[rev-vdW-DF2] RuF4 adsorbed on an aluminum-terminated RuAl(100) slab precovered with 4.7 iodine atoms per nm², periodic surface cell of 1.07 square nanometres: nearest surface Al distance from adsorbate Ru = 2.73 angstrom, d_min(Ru_ads-Ru_surf) = 2.99 angstrom, nearest surface Al distance from adsorbate F = 1.77 angstrom, Ru-F bond length of the adsorbed species = 2.08 angstrom